DFT results

HfZr<sub>2</sub>NiIr<sub>2</sub>Ga<sub>3</sub> (space group Amm2, no. 38); r²SCAN; optical reflectivity R at 450 nm: 51 %; optical reflectivity R at 550 nm: 47 %; optical reflectivity R at 633 nm: 53 %; optical reflectivity R at 650 nm: 53 %
Y<sub>6</sub>NS<sub>5</sub> (space group C2/m, no. 12); r²SCAN; optical reflectivity R at 450 nm: 19 %; optical reflectivity R at 550 nm: 56 %; optical reflectivity R at 633 nm: 72 %; optical reflectivity R at 650 nm: 74 %